First-principles data

DFT-PBEsol predicts that C2Re (P63/mmc, No. 194) has a N(E) within ~0.2 eV of E_F of 0.384 states/eV per atom.
DFT-PBE predicts that ordered Sc0.5Ga0.5N (R3m, No. 160) has a reciprocal of the direction-averaged inverse hole effective mass of 0.840 m₀.